First-principles data

Pd on Al's site in Mo3Al (Pm-3n) was studied in RPBE on r²SCAN geometries (remark: not checked against measurements), where its solution energy (against bulk Pd and bulk Al) equals 1.31 eV.
Interstitial V in TaB2 (P6/mmm) was studied in PBEsol on r²SCAN geometries (remark: not checked against measurements; it pushes an atom of B off its site), where its solution energy (against bulk V) equals 7.85 eV.
Yttrium at the zirconium position (YZr) in ZrC (zirconium(IV) carbide) (Fm-3m) was studied in r2SCAN (remark: not checked against measurements), where its solution energy (against bulk Y and bulk Zr) equals 1.81 eV.
Within optB86b-vdW on r²SCAN geometries, hafnium at the platinum position (HfPt) in PtAl<sub>2</sub> (platinum dialuminide) (Fm-3m) (chemical-potential range limited by precipitation of the pure elements or by vacancies forming spontaneously, without other compounds as competing phases) (remark: not checked against measurements) is found to have a solution energy (Pt-rich, Hf from bulk Hf) of 4.59 eV and a solution energy (Al-rich, Hf from bulk Hf) of 1.94 eV.